SbGa4As5 in Cm, monoclinic was studied in DFT-r2SCAN (remark: doubtful: it includes the strain energy of another functional's geometry), where its formation energy from the elements equals -0.28 eV atom⁻¹.

SnGeTe2 in P4/mmm, tetragonal was studied in rSCAN, where its formation energy from the elements equals -0.09 eV atom⁻¹.

NbPt2Si3 in Pmc21, orthorhombic was studied in optB88-vdW (remark: doubtful: it includes the strain energy of another functional's geometry), where its formation energy from the elements equals -0.55 eV atom⁻¹.

Within DFT-PBE, Li2In3Sn2Pb in Pmmm, orthorhombic is found to have a formation energy from the elements of -0.14 eV atom⁻¹.

Within MACE-MPA-0 (machine-learned potential), InGa3As4 in P3m1 is found to have a formation energy from the elements of -0.30 eV atom⁻¹.

TiCoCu in Imma, orthorhombic was studied in r2SCAN+rVV10 (remark: doubtful: it includes the strain energy of another functional's geometry), where its formation energy from the elements equals -0.06 eV atom⁻¹.

Within DFT-PBEsol, Pb6ZnTe7 in R-3m, rhombohedral is found to have a formation energy from the elements of -0.32 eV atom⁻¹.

TiGeO4 in P-421m, tetragonal was studied in MACE-MPA-0 (machine-learned potential), where its formation energy from the elements equals -2.45 eV atom⁻¹.

Within PET-OMAD-S (machine-learned potential), Zn3S2Te in P3m1, trigonal is found to have a formation energy from the elements of -0.62 eV atom⁻¹.

Within PBE+U, MgV3Mn4O12 in R-3, rhombohedral is found to have a formation energy from the elements of -2.25 eV atom⁻¹.

tetragonal K2SnCl6 was studied in DFT-PBE, where its formation energy from the elements equals -1.51 eV atom⁻¹. When K2SnCl6 (Fm-3m) is measured, the formation enthalpy is -362.9 kcal/mol, or -1.749 eV/atom (single crystal).

In2AsSb in P-4m2 was studied in PBEsol+D3(BJ)+SOC, where its formation energy from the elements equals -0.04 eV atom⁻¹.

Within PET-OMat-S (machine-learned potential), FeCoPd2B2 in Fmm2 is found to have a formation energy from the elements of -0.01 eV atom⁻¹.

PbSiP2 in R3m was studied in rev-vdW-DF2, where its formation energy from the elements equals 0.07 eV atom⁻¹.

Within DFT (LDA), Mo4S5Se3 in Pm (Pm order with 25% unlike pairs) is found to have a formation energy from the elements of -0.94 eV atom⁻¹.

NbPtAl2 in I-4m2 was studied in MACE-MPA-0 (machine-learned potential), where its formation energy from the elements equals -0.59 eV atom⁻¹.

Within MACE-MPA-0 (machine-learned potential), BaNbIr6Si4 in P6/mmm is found to have a formation energy from the elements of -0.38 eV atom⁻¹.

Within DFT (LDA), PbSi2 in P3m1, trigonal is found to have a formation energy from the elements of 0.26 eV atom⁻¹.

TiHfSe4 in P-3m1, trigonal was studied in rev-vdW-DF2, where its formation energy from the elements equals -1.23 eV atom⁻¹.

Within SevenNet-0 (machine-learned potential), ZrTi2NbO8 in P-1 is found to have a formation energy from the elements of -2.97 eV atom⁻¹.

Within RPBE+D3, In2GaAlO6 in P-6m2, hexagonal is found to have a formation energy from the elements of -1.93 eV atom⁻¹.

Within DFT-PBEsol, In3GaN4 in P3m1, trigonal is found to have a formation energy from the elements of -0.09 eV atom⁻¹.

Within WC, Ti3C2Cr in P63/mmc, hexagonal (remark: doubtful: it includes the strain energy of another functional's geometry) is found to have a formation energy from the elements of -0.54 eV atom⁻¹.

Within DFT-PBE, Sr2ZrRuO6 in I4/m, tetragonal is found to have a formation energy from the elements of -2.54 eV atom⁻¹.